Computed values

Fe migration by the interstitial mechanism in NbSi2 (P6222) was studied in DFT (r2SCAN), where its QTAIM (Bader) net atomic charge of Fe at the saddle point equals -0.59 e, its Fe magnetic moment at the saddle point equals 1.83 Bohr magnetons, its relaxation volume at the saddle point equals 15.8 Å3, its nearest iron-silicon distance at the transition state equals 2.10 Å and its nearest iron-niobium distance at the transition state equals 2.38 Å. One impact of a neutral 5 eV F atom on dimerized Si(100) (2×1) with a single F chemisorbed on every dimer atom (0° incidence, line of flight 1.31 Å from Si located 2.5 Å under the top and 0.63 Å from Si located 3.9 Å under the top, surface temperature 0 K, at the frame of greatest force on the projectile) was studied in DFT (r2SCAN) (remark: not checked against measurements; one trajectory, not a mean), where its E_pot − E_pot(slab at rest, projectile at ∞) equals -0.01 eV. A carbon–carbon defect pair (C_N–C_N) in aluminum nitride (charge +3, spin 1/2, about Cs symmetry, nucleus: Al with 3 N at 1.85 Å and 1 C at 2.24 Å, 3.15 Å from the atom with the most spin, mean of 2 alike) was studied in r2SCAN on HSE06 geometries, where its ²⁷Al CQ equals 19.1 MHz and its spin density integrated over the atom's Voronoi cell equals 0.020 electrons. A surface O atom (bonded to 2 La, and to Hf of the adsorbate; 0.2 Å below the adsorbate-free surface's top heavy atom) beside the adsorbed product of the step O-Hf(NMe2)3* + H2O → O-Hf(NMe2)2(OH)* + HNMe2 (earlier: Hf(NMe2)4 binds at O-H and loses NMe2 as HNMe2) on hydroxylated hexagonal La2O3(0001), with 10.0 OH per nm² (coverage 0.83 per nm²) was studied in PBEsol ΔSCF on r2SCAN+rVV10 geometries (remark: its lab check passed, but had no case like this; one of several forms of this termination; the surface is metastable, as it has a lower form; the substrate's O line converged slowly; the product may have lower forms; a little less sure, as it converged slowly), where its ΔBE(O 1s) vs. the substrate peak equals 0.26 eV. Within optB88-vdW//rev-vdW-DF2, an adlayer of AlCl on Al/Ru-terminated RuAl(110) (1.01 nm² cell) (remark: not checked against measurements) is found to have an integral adsorption energy per adsorbate at 1.0 nm⁻² (negative if bound) of -2.95 eV, an integral adsorption energy per adsorbate at 7.9 nm⁻² (negative if bound) of -3.36 eV, an integral adsorption energy per adsorbate at 8.9 nm⁻² (negative if bound) of -3.23 eV, an integral adsorption energy per adsorbate at 9.9 nm⁻² (negative if bound) of -3.10 eV, an integral adsorption energy per adsorbate at 10.9 nm⁻² (negative if bound) of -2.83 eV and an integral adsorption energy per adsorbate at 11.8 nm⁻² (negative if bound) of -2.59 eV. the reaction Ru(acac)2(CO)2* → Ru(acac)2(CO)* + CO* on Ru(10-15) precovered with 5.9 NH per nm² (1.69 nm² cell, acac: acetylacetonate) was studied in harmonic transition-state theory on r2SCAN+rVV10//rev-vdW-DF2 (remark: the same calculation in rev-vdW-DF2 missed its lab check on clean surfaces' barriers; the layer rearranges into a higher form than its reference, and a lower one may exist; the search may have missed a lower arrangement of the layer; the barrier may be far too high, as the top wasn't joined to the reactant; no saddle, as the path falls straight to the products; may be too fast, as any rise to the separated fragments isn't counted), where its log10 of the forward rate constant in s⁻¹ at 200 °C equals 8.6, its log10 of the forward rate constant in s⁻¹ at 300 °C equals 9.1, its log10 of the forward rate constant in s⁻¹ at 400 °C equals 9.4 and its log10(reaction probability per collision from the gas) at 300 °C, site blocking by the layer ignored equals 0.0. A gain peak (mostly the symmetric C-H stretch of CH3 bonded to N) in the infrared difference spectrum (after less before, reacting groups only, field normal to the surface, 20 cm-1 line width) of the step Zr-O-H* + Hf(NMe2)4 → Zr-O-Hf(NMe2)3* + HNMe2 (earlier: ZrCl4 binds at O-H and loses Cl as HCl, then H2O replaces the grafted group's Cl with OH, releasing HCl (three times)) on α-cristobalite SiO2(101) with 4.9 single silanols per nm² (1.6 nm² cell) was studied in r2SCAN+rVV10 (remark: such values missed their lab check in r2SCAN+rVV10; the product may have lower forms), where its harmonic frequency equals 2936 cm⁻¹. Within r2SCAN on HSE06 geometries, a hydrogen–nitrogen defect pair (H_i–N_O) in theta-aluminium oxide (charge +1, spin 1/2, on the O site with 3 Al at a mean 1.79 Å, about C1 symmetry, nucleus: Al with 3 O at 1.75 to 1.79 Å and 1 N at 1.83 Å, 1.83 Å from the atom with the most spin) (remark: this charge is never the stable one; the isotropic part lacks core polarization) is found to have a ²⁷Al Fermi contact coupling A_iso of -35.4 MHz and a ²⁷Al anisotropic hyperfine constant b (A∥ = a + 2b) of -0.64 MHz. Within r2SCAN+rVV10, an N atom (in F2N; bonded to 2 F, and to Ge of the surface) of reacted NF3 (split into F2N (on Ge) and F (on Si)) on Si0.5Ge0.5(100) surface with OH bound to the Si atom and H to the Ge atom of each dimer, on alternating sides of the row (0.82 nm⁻² coverage) (remark: one random arrangement of the alloy; other products may be lower) is found to have a shortest N–F bond length of 1.43 Å, a length of the longest nitrogen–fluorine bond of 1.44 Å, a nitrogen–germanium bond distance to the surface of 2.00 Å and a height along the surface normal, measured from the adsorbate-free slab's topmost heavy atom of 0.4 Å. Within DD-PBE0 on HSE06 geometries, an oxygen–tungsten defect pair (O_i–W_Hf) in baddeleyite-type hafnium dioxide (charge +1, spin 1/2, about C1 symmetry, nucleus: Hf with 8 O at 2.05 to 2.36 Å, 2.11 Å from the atom with the most spin) (remark: this charge is never the stable one) is found to have a spin density integrated over the atom's Voronoi cell of -0.015 electrons. Within PBEsol on r2SCAN geometries, vacancy-assisted iron migration in rhodium aluminide (Pm-3m) (substitutional on the Rh site, paired with V_Rh) (remark: the same calculation in r2SCAN missed its lab check; an upper bound) is found to have an extrinsic diffusion activation energy (fixed vacancy concentration) of 3.99 eV. V_Ge-mediated W_Ge diffusion in rutile germanium oxide (path: the lowest for long-range travel along one line, charge -2) was studied in hybrid DFT (HSE06) (remark: not checked against measurements), where its lowest principal value of the elastic dipole difference, saddle point minus orientation-averaged ground state (positive = expansive) equals 0.6 eV, its second-largest eigenvalue of the migration dipole tensor P_sad − ⟨Pgs⟩, ground state averaged over its orientations, positive sign for dilation equals 7.5 eV and its largest principal value of the saddle-point elastic dipole tensor relative to the orientationally averaged ground-state dipole tensor (positive for lattice expansion) equals 28.7 eV.